r2SCAN meta-GGA predicts that CsSc2AsS2 (P-3m1) has a mass per unit volume of 4.14 g/cc, a formation energy with respect to competing phases of 8 meV atom⁻¹ and a cohesive energy (E_coh) of 4.76 eV/atom.
HSE06 hybrid DFT gives rhombohedral Sr3Nb2O8 (No. 166) a computed minimum direct energy gap of 5.88 eV, a mass per unit volume of 4.67 g/cc and a formation energy with respect to competing phases of 50 meV atom⁻¹.